Computed values

Formula & Case & Method & Remark & Segregation energy from a substitutional site in bulk Mo (negative if bound) (most stable site) [eV] \\
\hline
Pt impurity at the Sigma 3 (112) symmetric tilt boundary about [1-10] in bcc Mo & one solute atom per 0.73 nm² & RPBE & the same calculation in r2SCAN missed its lab check & -0.58 \\